Simulation summary

Crystal; Space group; Theory; Result
orthorhombic Gd3MoO7; P212121, no. 19; r²SCAN+U; "rms displacement along one axis at 0 K (Gd) 0.032 Å; rms displacement along one axis at 0 K (Mo) 0.031 Å; rms displacement along one axis at 0 K (O) 0.058 Å"
monoclinic Ag2F3; C2/c, no. 15; DFT (r2SCAN); "rms displacement along one axis at 0 K (Ag) 0.050 Å; rms displacement along one axis at 0 K (F) 0.082 Å"
monoclinic NiPdGaF6; C2/c, no. 15; r²SCAN+U; "rms displacement along one axis at 0 K (Ni) 0.044 Å; rms displacement along one axis at 0 K (Pd) 0.043 Å; rms displacement along one axis at 0 K (Ga) 0.041 Å; rms displacement along one axis at 0 K (F) 0.064 Å"
NiIn2GeO6; R3; r²SCAN+U; "rms displacement along one axis at 0 K (Ni) 0.039 Å; rms displacement along one axis at 0 K (In) 0.032 Å; rms displacement along one axis at 0 K (Ge) 0.033 Å; rms displacement along one axis at 0 K (O) 0.052 Å"
trigonal Zr(HPO3)2 (zirconium phosphite); P-3, no. 147; r²SCAN+rVV10; "rms displacement along one axis at 0 K (Zr) 0.038 Å; rms displacement along one axis at 0 K (H) 0.130 Å; rms displacement along one axis at 0 K (P) 0.044 Å; rms displacement along one axis at 0 K (O) 0.069 Å"
LiF (lithium fluoride); -; DFT (r2SCAN); "rms displacement along one axis at 0 K (Li) 0.083 Å; rms displacement along one axis at 0 K (F) 0.059 Å"
monoclinic Rb2SiS3; C2/m, no. 12; r²SCAN+rVV10; "rms displacement along one axis at 0 K (Rb) 0.056 Å; rms displacement along one axis at 0 K (Si) 0.052 Å; rms displacement along one axis at 0 K (S) 0.062 Å"
monoclinic NdTm3S6; P21/m, no. 11; DFT (r2SCAN); "rms displacement along one axis at 0 K (Nd) 0.035 Å; rms displacement along one axis at 0 K (Tm) 0.034 Å; rms displacement along one axis at 0 K (S) 0.050 Å"
tetragonal LaFe2P2; I4/mmm, no. 139; DFT (r2SCAN); "rms displacement along one axis at 0 K (La) 0.036 Å; rms displacement along one axis at 0 K (Fe) 0.042 Å; rms displacement along one axis at 0 K (P) 0.049 Å"
tetragonal Ti3Ni4Bi2Sb2; I-42m, no. 121; DFT (r2SCAN); "rms displacement along one axis at 0 K (Ti) 0.041 Å; rms displacement along one axis at 0 K (Ni) 0.040 Å; rms displacement along one axis at 0 K (Bi) 0.030 Å; rms displacement along one axis at 0 K (Sb) 0.033 Å"
AgCuF3; P-1; DFT (r2SCAN); "rms displacement along one axis at 0 K (Ag) 0.050 Å; rms displacement along one axis at 0 K (Cu) 0.043 Å; rms displacement along one axis at 0 K (F) 0.071 Å"
rhombohedral ordered LiTa0.5Nb0.5O3; R3, no. 146; DFT (r2SCAN); "rms displacement along one axis at 0 K (Li) 0.089 Å; rms displacement along one axis at 0 K (Ta) 0.028 Å; rms displacement along one axis at 0 K (Nb) 0.032 Å; rms displacement along one axis at 0 K (O) 0.055 Å"
monoclinic ordered ZrSe1.5S1.5; Pm, no. 6; r²SCAN+rVV10; "rms displacement along one axis at 0 K (Zr) 0.036 Å; rms displacement along one axis at 0 K (Se) 0.041 Å; rms displacement along one axis at 0 K (S) 0.054 Å"
orthorhombic Cs2Ag2ZrTe4; C222, no. 21; r²SCAN+rVV10; "rms displacement along one axis at 0 K (Cs) 0.051 Å; rms displacement along one axis at 0 K (Ag) 0.050 Å; rms displacement along one axis at 0 K (Zr) 0.039 Å; rms displacement along one axis at 0 K (Te) 0.043 Å"
orthorhombic Sr3In11; Immm, no. 71; DFT (r2SCAN); "rms displacement along one axis at 0 K (Sr) 0.050 Å; rms displacement along one axis at 0 K (In) 0.047 Å"
tetragonal YPt2B2C (yttrium platinum borocarbide); I4/mmm, no. 139; DFT (r2SCAN); "rms displacement along one axis at 0 K (Y) 0.041 Å; rms displacement along one axis at 0 K (Pt) 0.030 Å; rms displacement along one axis at 0 K (B) 0.062 Å; rms displacement along one axis at 0 K (C) 0.060 Å"
orthorhombic ordered NiSe0.5S0.5; Cmm2, no. 35; DFT (r2SCAN); "rms displacement along one axis at 0 K (Ni) 0.047 Å; rms displacement along one axis at 0 K (Se) 0.044 Å; rms displacement along one axis at 0 K (S) 0.052 Å"
orthorhombic Ca3Sn2O7; Cmc21, no. 36; DFT (r2SCAN); "rms displacement along one axis at 0 K (Ca) 0.047 Å; rms displacement along one axis at 0 K (Sn) 0.030 Å; rms displacement along one axis at 0 K (O) 0.057 Å"
trigonal ordered Ba0.5Ca0.5MgSi; P-3m1, no. 164; DFT (r2SCAN); "rms displacement along one axis at 0 K (Ba) 0.043 Å; rms displacement along one axis at 0 K (Ca) 0.056 Å; rms displacement along one axis at 0 K (Mg) 0.065 Å; rms displacement along one axis at 0 K (Si) 0.058 Å"
orthorhombic Mg2NiO3; Immm, no. 71; r²SCAN+U; "rms displacement along one axis at 0 K (Mg) 0.047 Å; rms displacement along one axis at 0 K (Ni) 0.037 Å; rms displacement along one axis at 0 K (O) 0.051 Å"
Ag3VTe4; P-43m; r²SCAN+rVV10; "rms displacement along one axis at 0 K (Ag) 0.051 Å; rms displacement along one axis at 0 K (V) 0.045 Å; rms displacement along one axis at 0 K (Te) 0.044 Å"
monoclinic Ag2ZnF8; P21/c, no. 14; DFT (r2SCAN); "rms displacement along one axis at 0 K (Ag) 0.040 Å; rms displacement along one axis at 0 K (Zn) 0.045 Å; rms displacement along one axis at 0 K (F) 0.069 Å"
monoclinic IrAsS4; C2/m, no. 12; r²SCAN+rVV10; "rms displacement along one axis at 0 K (Ir) 0.027 Å; rms displacement along one axis at 0 K (As) 0.039 Å; rms displacement along one axis at 0 K (S) 0.046 Å"
KNaThF6; P-3; DFT (r2SCAN); "rms displacement along one axis at 0 K (K) 0.059 Å; rms displacement along one axis at 0 K (Na) 0.071 Å; rms displacement along one axis at 0 K (Th) 0.029 Å; rms displacement along one axis at 0 K (F) 0.066 Å"